| compound | symmetry | system | functional | result |
|---|---|---|---|---|
| KFeF₆ | R3̄ | - | PET-OMat-S (machine-learned potential) | atomic volume 15 Å3/atom |
| Mg₂AgAlS₄ | Fmm2 | - | DFT (PBEsol) | atomic volume 22 Å3/atom |
| SnVMoS₆ | P3m1 | under 2 GPa | TASK | net spin moment 0.1 Bohr magnetons per atom |
| TiCu₂Ga₅ | I4/mmm | - | DFT (PBEsol) | electronic density of states near the Fermi level (within about 0.2 eV) 0.294 states/eV per atom |